Computed values

With HSE06-D3(BJ)//r2SCAN+rVV10, we obtain for the ligand transfer F* + BF2Cl → Cl* + BF3, which hands Cl to a top Si atom (originally bonded to 3 O and 1 F) on crystalline SiO2 in the α-cristobalite form, (101) face, with 4.9 F atoms/nm² (1.63 nm² cell) (remark: r2SCAN+rVV10 missed its lab check on barriers) an activation barrier (from the adsorbed state) of 1.29 eV, a transition-state energy (relative to the separated reactants) of 1.02 eV, a reverse barrier (from the adsorbed products) of 1.42 eV and an overall barrier (largest rise from any state to a later one, desorption included) of 1.29 eV.